| formula | system | theory | remark | calculated change in the band gap from the dopants' lattice strain alone [eV] |
|---|---|---|---|---|
| Ge (Fd-3m) with Si on 3.12% of the Ge sites (1.4×10²¹ cm⁻³) | periodic array of neutral dopants, at the undoped r2SCAN lattice | r2SCAN | not checked against measurements | 0.015 |
| Ge (Fd-3m) doped with 0.781 at.% substitutional Tl (3.4×10²⁰ cm⁻³) | periodically repeated neutral dopants, lattice constants fixed at the undoped r2SCAN values | r2SCAN | not checked against measurements | -0.015 |
| GaAs (F-43m) at a substitutional O doping level of 8.1×10²⁰ cm⁻³ (As-site dopant fraction x = 3.7%) | periodically repeated neutral dopants, lattice constants fixed at the undoped r2SCAN values | r2SCAN | not checked against measurements | 0.127 |
| Ge (Fd-3m) with Al on 3.12% of the Ge sites (1.4×10²¹ cm⁻³) | periodic array of neutral dopants, at the undoped r2SCAN lattice | r2SCAN | not checked against measurements | -0.009 |
| Ge (Fd-3m) doped with 1.56 at.% substitutional Sb (6.8×10²⁰ cm⁻³) | periodically repeated neutral dopants, lattice constants fixed at the undoped r2SCAN values | r2SCAN | not checked against measurements; rough, as the carriers share unlike valleys | -0.043 |
| Si (Fd-3m) doped with 1.85 at.% substitutional Bi (9.2×10²⁰ cm⁻³) | periodically repeated neutral dopants, lattice constants fixed at the undoped r2SCAN values | r2SCAN | not checked against measurements | 0.022 |
| Si (Fd-3m) doped with 0.463 at.% substitutional Al (2.3×10²⁰ cm⁻³) | periodically repeated neutral dopants, lattice constants fixed at the undoped r2SCAN values | r2SCAN | not checked against measurements | 0.002 |
| GaAs (F-43m) at 6.25% Cd occupancy of the Ga site (1.4×10²¹ Cd atoms per cm³) | periodically repeated neutral dopants, lattice constants fixed at the undoped r2SCAN values | r2SCAN | not checked against measurements | -0.099 |